First-principles data

pair of neutral Ge and Pb atoms in vacuum, lowest-energy electronic solution found by scalar-relativistic r2SCAN -> highest occupied orbital energy (2.4 Å apart) -4.60 eV
pair of neutral Ar and Bi atoms in vacuum, lowest-energy electronic solution found by scalar-relativistic r2SCAN -> highest occupied orbital energy (3.5 Å apart) -5.36 eV, highest occupied orbital energy (3.75 Å apart) -5.45 eV
pair of neutral Cl and Ru atoms in vacuum, lowest-energy electronic solution found by scalar-relativistic r2SCAN -> highest occupied orbital energy (1.2 Å apart) -4.83 eV, highest occupied orbital energy (1.3 Å apart) -4.70 eV, highest occupied orbital energy (1.4 Å apart) -4.39 eV, highest occupied orbital energy (1.5 Å apart) -4.95 eV, highest occupied orbital energy (1.6 Å apart) -4.87 eV, highest occupied orbital energy (1.8 Å apart) -4.75 eV
pair of neutral V and Co atoms in vacuum, lowest-energy electronic solution found by scalar-relativistic r2SCAN -> highest occupied orbital energy (0.2 Å apart) -2.98 eV, highest occupied orbital energy (0.25 Å apart) -4.96 eV, highest occupied orbital energy (0.3 Å apart) -5.48 eV, highest occupied orbital energy (0.35 Å apart) -5.93 eV, highest occupied orbital energy (0.4 Å apart) -6.08 eV, highest occupied orbital energy (0.45 Å apart) -4.67 eV